| compound | method | remark | dielectric constant κ (static) |
|---|---|---|---|
| germanium-arsenic-selenium glass (26 at.% Ge, 18 at.% As and 56 at.% Se) | r2SCAN | a learned potential made the glass | 9.85 |
| amorphous Zr70La30 oxide | r2SCAN | a learned potential made the glass | 25.4 |
| Sn13.6Ga13.2Zn13.2O60.1 glass | r2SCAN | a learned potential made the glass | 14.5 |
| amorphous As19Se41Te35S5 | r2SCAN | a learned potential made the glass | 19.0 |
| Hf17.2Al8.9La5.7Ti3.9O64.2 glass | r2SCAN | a learned potential made the glass | 17.2 |
| La24.7Hf12.7O62.5 glass | r2SCAN | a learned potential made the glass | 23.8 |
| La10.5Hf9.5Si7.1Nb6.8O66 glass | r2SCAN | a learned potential made the glass | 18.0 |
| Ta17.2Al12.4Ti2.9O67.5 glass | r2SCAN | a learned potential made the glass | 14.8 |